Calculated properties

* orthorhombic lutetium chromite (Pnma, orthorhombic): r²SCAN with spin-orbit coupling θ<sub>cant</sub> 1.74 °, weak ferromagnetic component of the moment per magnetic ion 0.084 μ_B